DFT results

tetragonal Fe-Rh-Pd compound Fe2Rh5Pd (#139) was studied in r²SCAN, where its average Fe Bader charge equals 0.79 e, its average Rh Bader charge equals -0.26 e and its average Pd Bader charge equals -0.29 e. rhombohedral La-Y-Zr compound LaY2Zr (#160) was studied in r²SCAN, where its m(La) equals 0.09 Bohr magnetons.